| compound | space group | case | method | remark | result | lab value |
|---|---|---|---|---|---|---|
| amorphous InGaZnO4 | - | O atom (bonded to 2 Ga and 1 Zn; 2.88 Å from the defect) at an O vacancy (charge +2; the missing O was bonded to 3 In and 1 Ga; nearest metals In at 2.2 Å, Ga at 2.4 Å, In at 2.4 Å, In at 2.6 Å and Ga at 3.4 Å) | r2SCAN meta-GGA | such values missed their lab check; a learned potential made the glass | quadrupole coupling C_Q of ¹⁷O 5.50 MHz; field-gradient asymmetry η 0.56 | - |
| amorphous SiO2 surface at a coverage of 4.1 Si-CH3 groups per nm² | - | O atom (in C5H8O2; bonded to H and C) of reacted acetylacetone (enol) (turned into C6H11O2 (with CH3 from the slab, on Si)), θ = 0.69 nm⁻² | PBEsol ΔSCF on r2SCAN+rVV10 geometries | not checked against measurements; one small patch, and a learned potential made the glass; other products may be lower | core-level O 1s binding-energy shift (relative to O bonded to H and C in gaseous Hacac) -1.16 eV | - |
| KRh2As2 | I4/mmm, tetragonal | - | r2SCAN meta-GGA | - | lattice constant a 4.000 Å; lattice constant c 13.430 Å | a = 3.987, c = 13.267 Å (ThCr2Si2 type, X-ray diffraction) |
| corundum (aluminum(III) oxide) | - | Fe incorporated on the Al sublattice (Fe_{Al}), charge +2, spin 3/2, about C3 symmetry, nucleus: Al with 6 O at 1.82 to 2.03 Å, 2.68 Å from the atom with the most spin | r2SCAN on HSE06 geometries | the isotropic part lacks core polarization | isotropic ²⁷Al hyperfine coupling a 1.63 MHz; axial ²⁷Al hyperfine coupling b (A∥ = a + 2b) 1.03 MHz | - |
| dissociation step *Al(CH3)3F → *Al(CH3)2F + *CH3 on the (321) facet of Mo | - | - | harmonic transition-state theory on RPBE//rev-vdW-DF2 | the barrier may be far too high, as the path may not begin at the reactant's lowest pose; the path may not begin at the reactant's pose | log10 of the backward rate constant in s⁻¹ (300 °C, per site at unit coverages) 0.6 | - |
| the reaction Ti(CH3C(CH3)O)* → Ti* + CH3C(CH3)O* on N/Ti-terminated TiN(100) | - | - | RPBE//rev-vdW-DF2 | this method puts whole depositions too far uphill | reaction energy (each species adsorbed separately) 1.83 eV | - |
| dissociation of adsorbed CF3CHO into adsorbed CF3CO and H on Rh(211) | - | - | rev-vdW-DF2 | this method missed its lab check | activation barrier from the adsorbed reactant 0.29 eV; energy of the transition state relative to the gas-phase reactant -1.27 eV | - |
| bare Ru(0001) versus amorphous Si3N4 with 4.3 NH2 and 4.3 NH per nm² | - | initial uptake of bis(ethylcyclopentadienyl)ruthenium after the inhibitor (dimethylamino)trimethylsilane (100 Pa; a layer with a one-molecule gap in each cell wherever it stays), precursor at 10 Pa | transition-state theory on r2SCAN+rVV10 (no better than guessing on published processes) | this method missed its lab check on sticking probabilities; first steps on ideal surfaces, not a film's selectivity; one patch of a glass that a learned potential made; the slab has a lower form; this approach missed its lab check on selectivity; uptake on Ru(0001) may be too high; uptake on Si3N4 is rough | log10 of the uptake rate on Ru(0001) over that on Si3N4 (150 °C) 24.2; log10 of the uptake rate on Ru(0001) over that on Si3N4 (250 °C) 20.6; log10 of the uptake rate on Ru(0001) over that on Si3N4 (350 °C) 18.1 | - |
| amorphous In-Zn oxide (In:Zn = 1:5) | - | Zn atom (bonded to 3 O and 1 H; to 4 O without the defect; 1.66 Å from the defect) at interstitial H (charge -1; as H on metal; nearest metals Zn at 1.6 Å, Zn at 1.7 Å, Zn at 2.7 Å, Zn at 2.7 Å and Zn at 2.8 Å) | r2SCAN meta-GGA | not checked against measurements; a learned potential made the glass; usually not the lowest form at this charge; without the cell's charged background, about 0.2 eV higher per unit of positive charge; with the core hole its sign may differ | initial-state Zn 1s binding-energy shift (relative to its element's mean in the defect-free film) 0.61 eV; initial-state Zn 1s binding-energy shift (relative to the same atom without the defect) 0.06 eV | - |
| pristine IrO2(110) | - | surface O atom (bonded to 3 Ir; 2.4 Å below the surface's top heavy atom; one of 6 alike) | r2SCAN on r2SCAN+rVV10 geometries | the thin slab distorts | Bader charge of O (ground state) -0.88 e; Bader charge of O (with the core hole, counting its charge) -0.64 e | - |
| Si–O bond cleavage by HF in the low-k organosilicate cluster model Si(CH3)(OH)2-OH in aqueous solution | - | 3 additional explicit water molecules, 1 M etchant, associative pathway, not the lowest path found | LC-ωPBE-D3(BJ)/SMD//B3LYP-D4 | this method missed its lab check | Gibbs energy barrier at 25 °C (largest rise from the reactants or any minimum reached first) 79.0 kJ/mol | - |
| polar orthorhombic (Pca21) Hf0.25Zr0.75O2 with uncompensated vacancies on 4.69% of the O sites | - | stress-free, one quasi-random Zr24Hf8O61 cell, uniform polarization reversal with oxygen crossing the cation planes, through Pbcm | r2SCAN+rVV10 | - | volume per cation site (at the transition state) 32.29 Å³; computed band gap (at the transition state) 1.89 eV | - |